DFT results

Task: estimate the DFT (r2SCAN) result for gurimite (barium orthovanadate).
Answer: hole effective mass in the heaviest direction 5.66 mₑ, splitting between the top two valence bands at the VBM 0.00 eV, closest approach in energy of the next band to the lowest conduction band in the vicinity of the CBM 0.19 eV and minimum splitting between the top two valence bands near the VBM 0.00 eV

Q: What does DFT (r2SCAN) give for Sn4CuKTe5 (space group I-4)?
A: The hole effective mass in the heaviest direction is 0.43 mₑ, the valence-band DOS effective mass is 0.94 mₑ, the splitting between the top two valence bands at the VBM is 0.52 eV, the minimum splitting between the top two valence bands near the VBM is 0.29 eV and the n-type Fermi surface complexity factor N_v*K* is 15.1.